MnCoPN3 [Cc, no. 9], transition: Néel
functional: r2SCAN+rVV10 fit to orders
T_N^MF (total-energy mapping): 1034 K
Weiss temperature θ from a fit to spin-configuration energies: -1588 K
magnon bandwidth W from a fit to the energies of magnetic configurations: 158 meV
spin-wave velocity (total-energy mapping): 44.4 km s⁻¹

SrMn2O4 [Ama2], transition: Néel
functional: r2SCAN+U+rVV10 fit to orders, mean field
T_N^MF (total-energy mapping): 129 K